wurtzite AlN (space group P63mc), Li on Al's site next to Ti on Al's site, charge -2, spin 1/2, about Cs symmetry, nucleus: Al with 4 N at 1.83 to 1.90 Å, 2.95 Å from the atom with the most spin, mean of 2 alike by HSE → ²⁷Al quadrupolar coupling constant -6.06 MHz, asymmetry parameter of the electric-field-gradient (EFG) tensor 0.24, site spin magnetisation (Voronoi-cell integration) 0.005 electrons, integrated s spin density inside the atomic PAW sphere 0.001 electrons, PAW-sphere p spin population of the atom 0.001 electrons, atomic d spin population ρd (PAW sphere) 0.001 electrons
α-Al2O3 (space group R-3c), Ca on Al's site next to Ga on Al's site, charge 0, spin 1/2, about C1 symmetry, nucleus: Al with 6 O at 1.81 to 2.03 Å, 2.0 Å from the atom with the most spin by PBEsol on HSE06 geometries → ²⁷Al quadrupolar coupling constant 4.89 MHz, site spin magnetisation (Voronoi-cell integration) -0.005 electrons